Simulation summary

CdSn5O6 (space group Pmm2) was studied in DFT (LDA), where its near-Fermi-level density of states (DOS, window half-width ≈ 0.4 eV) equals 0.132 states/eV per atom.
Within MACE-MPA-0+D3(BJ) (machine-learned potential), a two-dimensional (2D) nanosheet of Bi2Te3 (bismuth telluride) (space group No. 166) (1 layer) is found to have a cleaving energy of 0.5 J/m².
The (010) surface of HfZrO4 (HZO) (space group No. 11) (5.4 Å film) was studied in PBE0@PBE, where its calculated energy gap equals 6.3 eV.
The (11-20) surface of R8 germanium (space group No. 148) (7.5 Å film, hydrogen-capped) was studied in DFT-PBE, where its electron affinity equals 3.7 eV.
A neutral S interstitial in Pb3SSe2 (space group Immm) (30-atom cell, from the pure elements) was studied in optB88-vdW, where its defect formation enthalpy ΔHf equals 0.8 eV.
The (110) surface of cubic gallium arsenide (16.1 Å film) was studied in HSE06@PBE, where its calculated direct gap Eg,dir equals 1.507 eV. Measurements on bulk GaAs (cubic, F-43m) find a band gap of 1.42 eV (direct).
A sheet of Al2SeS was studied in rSCAN, where its electron affinity equals 4.0 eV.
Fe3CoPdNi (space group No. 38) was studied in MACE-MPA-0 (machine-learned potential), where its lowest zone-center optical phonon frequency (negative if imaginary) equals 128.5 cm-1.
The (111) surface of Au (gold) (space group No. 225) (16.8 Å film) was studied in LDA (VWN), where its near-Fermi-level density of states (DOS, window half-width ≈ 0.2 eV) equals 0.313 states/eV per atom.
The (010) surface of CoB (cobalt monoboride) (space group No. 62) (4.6 Å film) was studied in DFT-PBEsol (remark: doubtful), where its near-Fermi-level density of states (DOS, window half-width ≈ 0.2 eV) equals 0.461 states/eV per atom.
Within HSE03, the (110) surface of SrB6 (strontium hexaboride) (space group No. 221) (11.9 Å film) is found to have a work function φ of 4.9 eV. Experiment gives SrB6 (Pm-3m) a work function of 2.67 eV (thermionic emitter).
The (110) surface of thortveitite-type indium germanate (5.3 Å film) was studied in DFT-PBE, where its calculated energy gap equals 1.6 eV. As measured, bulk In2Ge2O7 (C2/m) has a band gap of 4.43 eV.
Within DFT-PBE, the (100) surface of CsVAs2Te7 (space group No. 5) (15.9 Å film) is found to have a largest on-site spin moment of 1.470 μB.
Sb6Te5Se (space group No. 156) was studied in DFT (LDA), where its E_f equals -0.1 eV/atom.
The (11-20) surface of SnHfGe2 (space group R3m) (13.0 Å film) was studied in DFT-r2SCAN (remark: doubtful: the cells may differ in a second way, such as a distortion that only some of them made, so their differences needn't come from the stated change), where its near-Fermi-level density of states (DOS, window half-width ≈ 0.2 eV) equals 0.420 states/eV per atom.
A Va(S)^{0} center in a sheet of Sn2SeS3 (36-atom cell, from the pure elements) was studied in DFT (LDA) (remark: doubtful: it includes the strain energy of another functional's geometry), where its defect formation enthalpy ΔHf equals 1.8 eV.